Compound & Method & Highest zone-centre vibration of the computed cell [cm⁻¹] \\
\hline
simple cubic tin & DFT (PBE) & 110.0 \\